| formula | space group | system | method | hole mass (harmonic mean over directions) [m_e] |
|---|---|---|---|---|
| ScAlN2 | P3m1 | on the lattice of InAlN2 | GGA-PBE | 2.894 |